Q: What does GGA-PBEsol give for Te (space group Pm-3m) (+1.5% biaxial strain in the (110) plane, other dimensions held)?
A: The DOS within ~0.2 eV of EF is 0.591 states/eV per atom, the elastic strain energy is 5.407 meV atom⁻¹ and the average in-plane stress (tensile positive) is 1.814 GPa.

Q: What does GGA-PBE give for PdNi2 (space group Immm) (+1.5% uniaxial strain along [001])?
A: The longest Pd–X distance (X = first-shell neighbor) is 2.652 Å.